Computed values

Within HSE06 hybrid DFT, InSn (No. 187) (3/3 SL) is found to have a calculated band gap of 0.0 eV. As measured, InSn (phase not stated) has a band gap of 0 eV (a metal, no gap). AlGaTe$_3$ (No. 25) (2/2 SL) was studied in PBE0, where its calculated band gap equals 2.6 eV. Within HISS, L21 Co$_2$FeAl is found to have a calculated band gap of 0.0 eV. Ag$_2$AlFeS$_4$ (No. 82) was studied in DFT-LDA, where its calculated band gap equals 0.0 eV. AgAuO$_2$ (No. 10) (1/1 SL) was studied in sX-LDA, where its calculated band gap equals 0.5 eV. TaNbRu2Co2Pt2 (Pmmm) (1 + 1 superlattice) was studied in HSE06 hybrid DFT, where its calculated band gap equals 0.0 eV. CoRhIn$_4$ (No. 47) (1/1 SL) was studied in rSCAN, where its calculated band gap equals 0.0 eV. LiTlBr$_2$Cl$_2$ (No. 8) (1/1 SL) was studied in HSE06+D3(BJ), where its calculated band gap equals 2.6 eV. Within DFT (PBEsol), Ti$_2$Cu$_5$Ni$_5$ (No. 47) (1/1 SL) is found to have a calculated band gap of 0.0 eV. InSH (No. 6) was studied in M05, where its calculated band gap equals 3.4 eV. Within r2SCAN meta-GGA, TiAuGeSi (P4/nmm) is found to have a calculated band gap of 0.0 eV. ZrTiNb$_4$Cd$_2$ (No. 115) (1/1 SL) was studied in HSE06 hybrid DFT, where its calculated band gap equals 0.0 eV.